Simulation summary

According to r²SCAN, Cu diffusion along the Ir Σ5(001) twist GB (fcc) (remark: this method missed its lab check) has a substitutional copper energy relative to the most stable copper state there of 0.00 eV, an energy of the Cu_Ir–V_Ir pair relative to the most stable Cu state there of 1.32 eV and a relative stability of the Cu interstitial/interstitialcy (energy above the lowest-energy Cu state there) of 1.77 eV.